Formula & Space group & Functional & Result \\
\hline
Rh9FeCr2 & P4/mmm & r2SCAN & ⟨q_Bader⟩(Cr) 1.03 e; ⟨q_Bader⟩(Fe) 0.77 e; ⟨q_Bader⟩(Rh) -0.31 e \\
La7GeBi2N2 & I4/mmm & r2SCAN+rVV10 & La–N nearest-neighbor distance 2.42 Å; La–Ge nearest-neighbor distance 3.41 Å; La–Bi nearest-neighbor distance 3.42 Å \\